Simulation summary

When Ga2ScAu in Fm-3m, No. 225 is calculated with MACE-MPA-0 (machine-learned potential), the formation energy is -0.39 eV/atom.

We ran PW91 on TiZrHf2O8 in P-42m, No. 111 (+2.4% isotropic strain within the (001) plane) and found that its volume is 11.4 Å³/atom.

We ran rVV10 on SnO in Pmn2_1, No. 31 (pressure: 2 GPa) and found that its lattice constant a is 3.389 Å, its lattice constant b is 5.754 Å, its lattice constant c is 3.723 Å, its density is 6.163 g/cm³, its mean distance to the nearest neighbour is 2.167 Å and its shortest distance from Sn to its first shell of neighbours is 2.167 Å. Experimentally, SnO (P4/nmm) at ambient pressure has a density of 6.45 g/cm³ (given as specific gravity).

We ran PBEsol on TiCoTe4 in P2/m and found that its formation energy is -0.39 eV/atom.